{"compound": "adsorbed HCOOH splitting into adsorbed HCO and OH on Ru(101̄5) predosed with 1.8 (Cp) per nm²", "system": "cell cross-section 1.69 nm^2", "method": "rev-vdW-DF2", "C-O bond length in the transition state (breaking bond) [angstrom]": 2.24, "magnitude of the imaginary frequency at the transition state in the rigid-slab approximation [cm-1]": 67, "net adsorbate charge at the transition state from Bader analysis [e]": -0.85, "zero-point energy correction to the forward activation energy [eV]": -0.08}